DFT results

Al3Ni2CoZr3, slab model of the (10-10) surface, thickness: approx. 12 Å, indexing: ordered cell by optB88-vdW => E_vac − EF 3.4 eV
ScSe (P-6m2), (11-20) surface plane, 9.0 Å thick film by DFT-r2SCAN => E_vac − EF 3.3 eV
AlAg2Y (Fm-3m), (110) surface plane, 7.1 Å thick film by DFT-r2SCAN => E_vac − EF 3.7 eV
Zr2SeTe3 (P-3m1), sheet, 1 layer by MS-B86bl => E_vac − EF 4.8 eV
CoY2Si2 (C2/m), (010) surface plane, 6.1 Å thick film by DFT-HSE06 => E_vac − EF 3.7 eV
Sc4Zn3Al (R-3m), (11-20) surface, 11.7 Å film by DFT-PBEsol => E_vac − EF 3.9 eV
Zn3AuPt2 (P4/mmm), (110) surface plane, 4.0 Å thick film by r2SCAN+SOC => E_vac − EF 4.8 eV
Ir6Sc2B (Fm-3m), (111) surface plane, 13.8 Å thick film by OFR2 => E_vac − EF 5.0 eV
Zr4ZnInC2 (P-6m2), (11-20) surface, 8.3 Å film by DFT-PBEsol => E_vac − EF 3.1 eV
PdRh2La2 (Immm), (100) surface plane, 6.9 Å thick film by DFT-r2SCAN => E_vac − EF 3.1 eV
Sc6SiSe5, slab model of the (010) surface, ~12 Å slab cut parallel to the {110} planes of the cubic parent structure by DFT-PBEsol => E_vac − EF 3.1 eV
Ru2Mo (P63/mmc), (0001) surface plane, 13.0 Å thick film by DFT-PBEsol => E_vac − EF 4.7 eV
Sc2MgB6 (P6/mmm), (10-10) surface plane, 4.7 Å thick film by DFT-r2SCAN => E_vac − EF 4.2 eV
AgAuSr (Pnma), (110) surface plane, 4.0 Å thick film by DFT-PBEsol => E_vac − EF 3.0 eV
CuRhYLa (F-43m), (110) surface plane, 12.3 Å thick film by r2SCAN+SOC => E_vac − EF 2.8 eV
Ca2Zn3Ge (Pmc21), (110) surface, 11.4 Å film by DFT (LDA) => E_vac − EF 3.9 eV
Ta4C2SbAs (P-6m2), (11-20) surface plane, 5.0 Å thick film by r2SCAN+SOC => E_vac − EF 4.3 eV
Sn4AuPd2 (R-3m), (10-11) surface plane, 3.7 Å thick film by optB88-vdW => E_vac − EF 4.4 eV
In2Ni2Mg3 (R-3m), (0001) surface plane, 13.9 Å thick film by DFT-HSE06 => E_vac − EF 2.7 eV
MoTiSe4, As dopant on a Se site (AsSe) (next to 1 Mo and 2 Ti) in a sheet, x_As = 6.25% by DFT-r2SCAN => E_vac − EF 5.6 eV
Al2PtSrSi (I4mm), (100) surface plane, 6.3 Å thick film by DFT-r2SCAN => E_vac − EF 3.9 eV
Nb3WSe8 (Cm), sheet, 2 layers by r2SCAN+D3(BJ) => E_vac − EF 5.6 eV
Mg4HfAg5 (P4/mmm), (101) surface, 12.5 Å film by WC => E_vac − EF 3.5 eV
TiTaMoIr, (110) film, about 9 Å thick, with Rh for the outermost Ir by DFT-HSE06 => E_vac − EF 4.6 eV
ZrMnPt2 (I4/mmm), (100) surface, 12.0 Å film by DFT-r2SCAN => E_vac − EF 4.1 eV
SnAg4Sb (P4/mmm), (101) surface plane, 13.6 Å thick film by DFT-PBEsol => E_vac − EF 4.4 eV
RhScLaSi2 (I-4m2), (100) surface plane, 4.2 Å thick film by DFT (LDA) => E_vac − EF 2.9 eV
AlAu4 (Cmmm), (010) surface plane, 9.7 Å thick film by DFT-PBEsol => E_vac − EF 5.1 eV
ScV2 (I4/mmm), (101) surface, 9.0 Å film by MS1 => E_vac − EF 3.5 eV
AlAu3Pd4 (I4/mmm), (100) surface plane, 8.2 Å thick film by DFT-PBEsol => E_vac − EF 5.1 eV
AlMnGe (Pnma), (100) surface plane, 12.4 Å thick film by DFT-r2SCAN => E_vac − EF 4.3 eV
CrTaGe (P-62m), (10-10) surface plane, 5.8 Å thick film by DFT-HSE06 => E_vac − EF 4.3 eV